free-standing TiO2(110) thin film (rutile, P42/mnm, 6 cation layers), bare 2×1 supercell of 38 Å² with 1 Ce substituting for Ti, dopants in the surface cation layer
functional: r2SCAN+rVV10
remark: not checked against measurements; the k-mesh can miss a band edge
vacuum level on the side nearer the dopants minus the valence band edge energy: 5.86 eV
VBM depth below the far-side vacuum level: 7.63 eV
surface electron affinity on the side of the slab closer to the dopants: 4.49 eV
depth of the conduction band minimum below the vacuum level of the far face: 6.26 eV
computed band gap Eg (counting any surface states): 1.37 eV

wurtzite aluminum nitride, vacancy–S defect pair (V_Al–S_N), charge 0, spin 1, about Cs symmetry, nucleus: Al with 4 N at 1.88 to 1.89 Å, 1.88 Å from the atom with the most spin, mean of 2 alike
functional: PBEsol on HSE06 geometries
quadrupole coupling constant CQ(²⁷Al): 2.78 MHz
net spin within the atom's Voronoi cell: 0.001 electrons

NH2 adsorbed on Ru(0001) precovered with 3.1 Me-amd per nm², 1.59 nm² cell, Me-amd: N,N'-dimethylacetamidinate
functional: r2SCAN+rVV10//rev-vdW-DF2
remark: the same calculation in rev-vdW-DF2 missed its lab check on clean surfaces; the clean surface's cell may differ in width
E_ads − E_ads(clean surface), positive if weaker: 0.31 eV

the gas-phase oxidative addition RhH(CO)3 + Si2H6 → RhH(SiH3)2(CO)3
functional: PW6B95-D3(BJ)//ωB97X-D3(BJ)
remark: the same calculation in ωB97M-V missed its lab check on transition metals' reaction enthalpies
enthalpy of reaction at 298 K: -88.1 kJ mol⁻¹

bare Al(111), band of the rock of CH3 bonded to Al (2 modes per cell) at the reacting site after the step SiMe3* → SiMe2* + Me* (earlier: SiMe3(NMe2) dissociates at its bond to NMe2), 1.1 nm² cell
functional: r2SCAN+rVV10
remark: the product may have lower forms
contribution of the assigned motion to the band: 76 %

bare Co(0001), C atom (in C2H5Zn; bonded to 3 H and C) of the adsorbed product of the step ZnEt2 → ZnEt* + Et*, coverage 1.19 per nm²
functional: PBEsol ΔSCF on r2SCAN+rVV10 geometries
remark: its lab check passed, but had no case like this; the product may have lower forms; the hole is probably overscreened in this small cell; a charge-transfer final state, so the main line may lie higher
C 1s core-level binding energy (CLBE, Fermi-level reference, aligned to one measured peak): 284.48 eV

amorphous indium gallium zinc oxide with an atomic ratio of In:Ga:Zn = 1:2:1, In atom (bonded to 6 O at 2.07 to 2.50 Å), defect-free quenched configuration #6
functional: HSE06 on r2SCAN geometries
remark: such values missed their lab check, which had only other elements; a learned potential made the glass
QCC C_Q for In-115: 399 MHz

TiO2(001) (anatase, hydroxylated, terminal OH at 4.7 nm⁻²), O atom (in C11H19O2Ti; bonded to C and Ti) of the adsorbed product of the step O-Ti(C5Me5)(OMe)2* + H2O → O-Ti(C5Me5)(OH)(OMe)* + MeOH (earlier: Ti(C5Me5)(OMe)3 binds at O-H and loses OMe as MeOH), surface coverage 0.78 nm⁻²
functional: PBEsol ΔSCF on r2SCAN+rVV10 geometries
remark: its lab check passed, but had no case like this; the real surface's full reconstruction is left out; the product may have lower forms
binding energy Eb of the oxygen 1s level with respect to the vacuum level of the surface without adsorbates (calibrated to one measured line): 537.01 eV
O 1s core-level shift with respect to the substrate line: 1.33 eV